formation of Ga(OH)₂(NH₂)(H₂O) and GaF₂Cl(H₂O) from HCl and Ga(OH)₂(NHGaF₂(H₂O))(H₂O) in aqueous solution, 1 M undissociated species in pure water, implicit solvent only
functional: LC-ωPBE-D3(BJ)/SMD//B3LYP-D4
remark: checked against only a few measurements
Gibbs energy of reaction at 25 °C: -57.0 kJ/mol

α-cristobalite SiO2(101) with 4.9 single silanols per nm², N atom (in C3H11AlNO3; bonded to 3 C and Al) of the adsorbed product of the step O-AlH2(NMe3)* + O3 → O-AlH(NMe3)(OOOH)* (earlier: AlH3(NMe3) binds at O-H and loses H as H2), coverage 0.61 per nm²
functional: r2SCAN ΔSCF on r2SCAN+rVV10 geometries
remark: not checked against measurements; the product may have lower forms
core-level N 1s binding-energy shift (relative to N bonded to 3 C and Al in gaseous AlH3(NMe3)): 0.37 eV
initial-state part of the N 1s shift (relative to N bonded to 3 C and Al in gaseous AlH3(NMe3)): 0.97 eV
final-state (screening) part of the N 1s shift (relative to N bonded to 3 C and Al in gaseous AlH3(NMe3)): -0.60 eV

Al₂O₃ (amorphous, OH-terminated, rearranged) with Br substituted for OH at an areal density of 1.8 nm⁻², reaction OH(surface) + HBr(g) → Br(surface) + H2O(g), in-plane supercell area: 1.11 nm2
functional: HSE06//r2SCAN+rVV10
remark: not checked against measurements; a rebuilt layer, which a real surface needn't reach; one patch of a glass that a learned potential made
mean reaction energy (from 0.9 per nm² up to this coverage): -0.09 eV

outward F diffusion at Nb(110), 1.6 F atoms/nm², from the lowest-energy site at a depth of 2.15–4.3 Å to the lowest-energy site within 2.15 Å below the surface
functional: r2SCAN+rVV10 + harmonic transition-state theory on rescaled rev-vdW-DF2 geometries and vibrations
remark: not checked against measurements
log10 of the rate constant in s⁻¹ (200 °C): 3.9
log10 of the rate constant in s⁻¹ (300 °C): 5.4
log10 of the rate constant in s⁻¹ (400 °C): 6.5

NiCl₂ + AlH(CH₃)₂ → NiHCl + Al(CH₃)₂Cl (gas-phase ligand exchange)
functional: CCSD(T)//ωB97X-D3(BJ)
remark: not checked against measurements; a large T1 diagnostic
reaction enthalpy at 298 K: -24.6 kJ/mol

gaseous Mg(vinyl)2, name: divinylmagnesium
functional: binary-encounter-Bethe (BEB) theory on G0W0 levels//ωB97X-D3(BJ)
remark: not checked against measurements
electron-impact ionization rate coefficient (Maxwellian electrons, kT = 2 eV): 6.2e-16 m³/s
electron-impact ionization rate coefficient (Maxwellian electrons, kT = 3 eV): 4.4e-15 m³/s
electron-impact ionization rate coefficient (Maxwellian electrons, kT = 5 eV): 2.5e-14 m³/s
electron-impact ionization rate coefficient (Maxwellian electrons, kT = 10 eV): 1.1e-13 m³/s

ordered Mg₀.₁₂₅Zn₀.₈₇₅Se (No. 216), antimony dopant on a zinc site, ordered alloy, Wyckoff position 4b, coordinated by 4 Se at an average distance of 2.47 Å
functional: HSE06
highest stable charge: 2 e

F-decorated Σ3(112)/[1-10] STGB in fcc-Al, taking the place of aluminum atoms, 1.28 solute atoms per square nanometre
functional: r2SCAN + Landauer transport
remark: this method missed its lab check on pure metals' clean boundaries; may not be converged
specific resistance added to the clean boundary's: 0.077 fΩ m²
specific resistance: 0.416 fΩ m²
mean electron reflection probability: 37.1 %
Landauer conductance per area: 0.8916 ×10¹⁵ S/m²

NbH₂F₃ + H₂ → NbH₃F₂ + HF (gas-phase protonolysis)
functional: ωB97M-V//ωB97X-D3(BJ)
Eckart tunneling factor at the highest transition state (100 °C): 1.5
Eckart tunneling factor at the highest transition state (200 °C): 1.3
Eckart tunneling factor at the highest transition state (300 °C): 1.2
Eckart tunneling factor at the highest transition state (400 °C): 1.1

clean monoclinic HfO₂(001) slab, reacted AlMe2(OiPr) (split into C4H10AlO (on Hf and O) and CH3 (on Hf)), adsorption density 0.95 nm⁻²
functional: r2SCAN on r2SCAN+rVV10 geometries
remark: the surface is metastable, as it has a lower form; other products may be lower
shift of the vacuum level by the adsorbate (relative to the adsorbate-free surface): -0.58 eV

ZnO, silver dopant on a zinc site neighboring an indium dopant on a zinc site, charge +1, spin 1/2, about C1 symmetry, nucleus: Zn with 4 O at 1.96 to 1.99 Å, 3.06 Å from the atom with the most spin
functional: DD-PBE0 on HSE06 geometries
quadrupole coupling eQVzz/h of ⁶⁷Zn: 7.18 MHz
net spin on the atom (in its Voronoi cell): 0.004 electrons

bare InAs(110) surface, Zn atom (in C2H5Zn; bonded to C, and to As of the surface) of the adsorbed product of the step ZnEt2 → ZnEt* + Et*, adsorption density 0.64 nm⁻²
functional: r2SCAN+rVV10
remark: the product may have lower forms
bond length Zn-C: 1.94 Å
bond length Zn-As (to the surface): 2.33 Å
height above the adsorbate-free surface's top heavy atom: 0.9 Å

rutile SnO2 (P42/mnm), Al on Sn's site next to Al on Sn's site, charge -1, spin 1/2, about Cs symmetry
functional: HSE06
net spin on all the Al atoms: -0.01 electrons
net spin on all the O atoms: 1.02 electrons
net spin on all the Sn atoms: -0.01 electrons

surface reaction Ir(CH₂CHCH₂)(CO)₃(ads) + H(ads) → Ir(CO)₃(ads) + CH₃CHCH₂(ads) on Ir(100)
functional: r2SCAN+rVV10//rev-vdW-DF2
remark: the same calculation in rev-vdW-DF2 missed its lab check; only an estimate, as no saddle converged
activation barrier from the separately adsorbed reactants: 0.69 eV

near-interface N dangling-bond defect (N bonded to two Si) with additional F in Si₃N₄/Si(001), within non-crystalline Si₃N₄, 4.4 Å from interface no. 1
functional: r2SCAN
remark: one site in one model; shallow levels aren't counted; a lower structure may be missing
stable charge across the gap of Si: 0.00 e

β-Si₃N₄(0001) with NH₂ and NH coverages of 6.0 and 6.0 nm⁻², band of the wag of CH2 bonded to C and Ru (the higher in wavenumber of 2 such; one mode per cell) at the reacting site after the step Ru(dmbd)(CO)3 → Ru(dmbd)(CO)2* + CO (dmbd = 2,3-dimethylbutadiene), slab model with a cell area of 1.5 nm²
functional: r2SCAN+rVV10
remark: such values missed their lab check in r2SCAN+rVV10; the product may have lower forms
harmonic wavenumber: 984 cm-1
harmonic wavenumber with D in place of H: 761 cm-1

TaB₂ (No. 191), silver diffusion by exchange with a vacancy, substituting for Ta, as a complex with a vacant Ta site
functional: RPBE on r2SCAN geometries
remark: the same calculation in r2SCAN missed its lab check; an upper bound
activation energy of diffusion at a fixed vacancy concentration: 5.33 eV

monoclinic ZrO₂, germanium dopant on a zirconium site neighboring a lanthanum dopant on a zirconium site, charge 0, spin 1/2, about C1 symmetry, nucleus: O with 1 Ge at 1.87 Å, 1 O at 2.15 Å, 1 Zr at 2.17 Å and 1 La at 2.52 Å, 2.15 Å from the atom with the most spin
functional: PBEsol on HSE06 geometries
remark: a lower, rearranged state exists
isotropic ¹⁷O hyperfine coupling a: -41.1 MHz
axial ¹⁷O hyperfine coupling b (A∥ = a + 2b): -61.0 MHz
quadrupole coupling eQVzz/h of ¹⁷O: 6.67 MHz
net spin on the atom (in its Voronoi cell): 0.390 electrons

cyclo[C(CCH2)CHCHCHCH] adsorbed on Ru/Si-terminated CsCl-type RuSi(110) precovered with 14.4 Si per nm², periodic surface cell of 0.97 square nanometres
functional: rev-vdW-DF2
shortest bond from adsorbate C to surface Si: 1.90 Å
longest C-C bond length within the adsorbate: 1.55 Å

amorphous CaMgSi2O6, one N2 molecule, at one cell's lowest site, centred 2.71 Å from the nearest atom of the undisturbed glass, closest contact N to Mg 2.64 Å
functional: PBE0-D3(BJ) on r2SCAN+rVV10 geometries
remark: not checked against measurements; a learned potential made the glass
solution energy (from the free gas, negative if bound): -0.33 eV

polar orthorhombic (Pca21) HfO2 with Sc on 6.25% of the cation sites and V on 6.25% of the cation sites, stress-free, one quasi-random Hf28Sc2V2O64 cell, uniform polarization reversal with the polar and spacer layers swapping roles
functional: r2SCAN
remark: not checked against measurements; another path to the same state is lower
switching barrier: 26.0 meV per formula unit

Si, zinc at a substitutional site neighboring a sodium interstitial defect, charge 0, spin 1/2, about Cs symmetry, nucleus: Na with 1 Zn at 2.50 Å and 9 Si at 2.54 to 2.83 Å, part of the defect, 2.77 Å from the atom with the most spin
functional: HSE06
remark: probably depends on the cell's size
quadrupole coupling eQVzz/h of ²³Na: -1.45 MHz
field-gradient asymmetry η: 0.69
net spin on the atom (in its Voronoi cell): 0.018 electrons
net p spin on the atom (in its PAW sphere): 0.001 electrons

oxidation of the Ge-Ge bond in the SiGe cluster model Ge(SiH₃)₂(OH)-GeH₃ by aqueous H₂O₂, 3 extra explicit waters, c(etchant) = 1 mol/L, oxidation in one step
functional: ωB97M-V/SMD//B3LYP-D4
remark: this method missed its lab check; ωB97M-V's barriers for Ge and SiGe are far above those from measured etch rates
gas-phase electronic part of the Gibbs energy barrier at 25 °C: 26.8 kJ/mol
zero-point part of the Gibbs energy barrier at 25 °C: 2.8 kJ/mol
thermal enthalpy part of the Gibbs energy barrier at 25 °C: -3.3 kJ/mol

cubic BN (F-43m) with Cd on 1.56% of the B sites (1.3×10²¹ cm⁻³), periodic array of neutral dopants, at the undoped r2SCAN lattice, no spin-orbit coupling
functional: TASK on r2SCAN geometries
remark: not checked against measurements; the valence band edge is ill-defined
shift on doping of the lowest level into which the valence band edge splits (majority spin): -0.231 eV
spectral weight of the lowest level into which the valence band edge splits (majority spin): 68 %
shift on doping of the second-lowest level into which the valence band edge splits (majority spin): 0.516 eV
spectral weight of the second-lowest level into which the valence band edge splits (majority spin): 28 %

cubic Y₂O₃ (No. 206), fluorine dopant on an oxygen site neighboring a hydrogen interstitial defect, charge -1, spin 1/2, about C1 symmetry, nucleus: Y with 6 O at 2.25 to 2.37 Å, 3.74 Å from the atom with the most spin
functional: PBEsol on HSE06 geometries
remark: hardly checked against measurements for such a metal; the orbital term is left out, and may be large; the isotropic part lacks core polarization
isotropic ⁸⁹Y hyperfine coupling a: -22.9 MHz
axial ⁸⁹Y hyperfine coupling b (A∥ = a + 2b): -2.52 MHz

bare Ag(111), ordered monolayer of the phosphonic acid C7H9O3P (R-PO(OH)2 → RPO3H* + ½ H2, R = benzyl), 3.47 molecules per nm², 1 per cell
functional: r2SCAN+rVV10 on rev-vdW-DF2 geometries
remark: not checked against measurements
reaction energy per molecule (from the uncoated surface and the gas, negative if favourable): -1.79 eV
work function of the uncoated surface: 4.57 eV

zinc-blende Si₀.₅Ge₀.₅, boron dopant on a germanium site neighboring a germanium vacancy defect, ordered alloy, total magnetic moment 1 μB for q = 0 and 0 μB for q = -1
functional: DD-r2SCAN
remark: the same atoms are lower as another defect; the spin is unsure; a lower electronic state was found; such values missed their lab check
effective phonon energy (charge 0, along the 0/-1 configuration coordinate): 15 meV
relaxation energy (charge -1, from the geometry of charge 0): 0.26 eV
Huang Rhys factor (charge -1, from the geometry of charge 0): 24
effective phonon energy (charge -1, along the 0/-1 configuration coordinate): 11 meV
emission width at 0 K (electron capture at charge 0): 0.10 eV

amorphous Ga-Zn oxide (Ga:Zn = 5:1), Zn atom (bonded to 4 O; 3.32 Å from the defect) at an O vacancy holding two H (charge +2; as one H on metal and a hydroxyl; the missing O was bonded to 3 Ga; nearest metals Ga at 1.8 Å, Ga at 2.0 Å, Ga at 2.2 Å, Ga at 3.1 Å and Zn at 3.6 Å)
functional: r2SCAN
remark: not checked against measurements; a learned potential made the glass; without the cell's charged background, about 0.2 eV higher per unit of positive charge; with the core hole its sign may differ
initial-state Zn 1s binding-energy shift (relative to its element's mean in the defect-free film): -0.13 eV
initial-state Zn 1s binding-energy shift (relative to the same atom without the defect): 0.00 eV

amorphous phase of GeS₂, reaction S-S + HCl → S-Cl + H-S of one molecule with one S-S bond, at one 2.06 Å bond picked for a low transition state, with the attacked S bonded to 1 S and 1 Ge, and the leaving S to 2 S at an angle of 107° to the bond, in the product
functional: r2SCAN+rVV10
remark: a learned potential made the glass
Bader charge of the attacked S: -0.09 e
Bader charge of the leaving S: 0.04 e
Bader charge of the molecule's Cl: -0.30 e
Bader charge of the transferred H: 0.01 e

hexagonal La₂O₃ (No. 164), nitrogen dopant on an oxygen site, total magnetization (μB): 1 for q = +6, 0 for q = +5, metastable minimum for q = +5
functional: HSE06
remark: it has rearranged away from the named sites; one charge is never the lowest (negative U); an unsure charge correction; from an extrapolated curve; such values missed their lab check
relaxation energy (charge +6, from the geometry of charge +5): 1.48 eV
Huang Rhys factor (charge +6, from the geometry of charge +5): 42

amorphous Ga-Zn oxide (Ga:Zn = 1:2), O atom (bonded to 4 Zn; 3.66 Å from the defect) at an O vacancy holding one H (charge +1; as H on metal; the missing O was bonded to 1 Ga and 3 Zn; nearest metals Ga at 1.7 Å, Zn at 2.2 Å, Zn at 2.3 Å, Zn at 2.6 Å and Zn at 3.4 Å)
functional: r2SCAN
remark: not checked against measurements; a learned potential made the glass; without the cell's charged background, about 0.2 eV higher per unit of positive charge; with the core hole its sign may differ
initial-state O 1s binding-energy shift (relative to its element's mean in the defect-free film): 0.21 eV
initial-state O 1s binding-energy shift (relative to the same atom without the defect): 0.30 eV

decomposition SiCl₃OH* → SiCl₃* + OH* on MoSi₂(110) (tetragonal, Mo/Si-terminated)
functional: optB88-vdW//rev-vdW-DF2
remark: not checked against measurements
reaction energy (each species adsorbed separately): 0.22 eV